crystal & symmetry & theory & remark & calculated band gap [eV] \\
\hline
Ba6Mo5O20(AsO4) & P-1 & HSE & - & 1.9 \\
Ag3Pr3Sb4 & No. 220 & HSE & 4f levels left out & 0.8 \\